## a single P adatom on bare NiSi(010), in the setting Pnma, whose b is the shortest axis
r²SCAN+rVV10 results
remark: probably depends on the cell's size; the thin slab distorts; the surface is metastable, as it has a lower form
shortest adatom–Si bond length at the saddle point of the hop with the lowest activation energy: 2.23 Å
hTS of the easiest hop (zero at the clean surface's outermost atom): 1.62 Å
QTAIM (Bader) charge at the saddle point of the lowest-barrier hop: -1.13 e
absolute value of the Hirshfeld-projected spin moment on the adatom, easiest-hop TS: 0.00 μ_B